Calculations on SrCa5 (space group Amm2) with DFT (r2SCAN) yield a μ_0M_s of 0.005 T and an electron spin polarisation at εF of -29 %.
With r2SCAN+rVV10, we obtain for Ag3TcCl8 (space group C222, no. 21) a μ_0M_s of 0.10 T and an electron spin polarisation at εF of 70 %.
Calculations on Sr6YFe(BO3)6 (space group R-3) with r2SCAN+U yield a μ_0M_s of 0.15 T.
With DFT (r2SCAN), we obtain for BaEuZn2O2Se2 (space group P3m1, no. 156) a μ_0M_s of 0.47 T and an electron spin polarisation at εF of 86 %.
With DFT (r2SCAN), we obtain for Ti4AuGaC2 (space group P-6m2) a μ_0M_s of 0.041 T and an electron spin polarisation at εF of -14 %.
With DFT (r2SCAN), we obtain for LaYMg2Ni8 (space group R3m) a μ_0M_s of 0.079 T and an electron spin polarisation at εF of -45 %.
With r2SCAN+U, we obtain for CdCrO3 (space group P-1, no. 2) a μ_0M_s of 0.41 T.
Calculations on Ni14ZnIn (space group Amm2, no. 38) with DFT (r2SCAN) yield a μ_0M_s of 0.56 T and an electron spin polarisation at εF of -71 %.
Calculations on Ni7Pt4 (space group P-1) with DFT (r2SCAN) yield a μ_0M_s of 0.60 T and an electron spin polarisation at εF of -64 %.
Calculations on LaY2Mg5 (space group I4/mmm, no. 139) with DFT (r2SCAN) yield a μ_0M_s of 0.025 T and an electron spin polarisation at εF of 29 %.
With DFT (r2SCAN), we obtain for SrRuF6 (space group P-1, no. 2) a μ_0M_s of 0.23 T.
With DFT (r2SCAN), we obtain for ZrAuAl (space group Pnma) a μ_0M_s of 0.11 T and an electron spin polarisation at εF of 20 %.
With DFT (r2SCAN), we obtain for CaY2Sc (space group R3m) a μ_0M_s of 0.017 T and an electron spin polarisation at εF of -40 %.
With r2SCAN+U, we obtain for Eu2Fe(BO3)2 (space group C2/m) a μ_0M_s of 0.92 T.
Calculations on C18H12FeN5O3 (space group P2_1, no. 4) with r2SCAN+rVV10 yield a μ_0M_s of 0.031 T.
With DFT (r2SCAN), we obtain for La3NpO4Cl4 (space group P4mm, no. 99) a μ_0M_s of 0.20 T.
Calculations on NaCu2HgCl6 (space group C2/c, no. 15) with r2SCAN+U+rVV10 yield a μ_0M_s of 0.049 T and an electron spin polarisation at εF of -100 %.
Calculations on PuNBr (space group P4/nmm, no. 129) with r2SCAN+rVV10 yield a μ_0M_s of 0.77 T.
Calculations on Y8RhCu2 (space group C2/m, no. 12) with DFT (r2SCAN) yield a μ_0M_s of 0.027 T and an electron spin polarisation at εF of 7 %.
Calculations on UNi4Al (space group F-43m, no. 216) with DFT (r2SCAN) yield a μ_0M_s of 0.074 T and an electron spin polarisation at εF of -2 %.
With r2SCAN+rVV10, we obtain for Sr6Bi2PS (space group P2_1/c, no. 14) a μ_0M_s of 0.032 T and an electron spin polarisation at εF of 92 %.
Calculations on Li11Nb12O36 (space group P1) with DFT (r2SCAN) yield a μ_0M_s of 0.018 T.
Calculations on SrMnNpO5 (space group P-1, no. 2) with r2SCAN+U yield a μ_0M_s of 0.58 T.
With r2SCAN+U, we obtain for Ba3Fe2HfO9 (space group P-3m1, no. 164) a μ_0M_s of 0.47 T and an electron spin polarisation at εF of 81 %.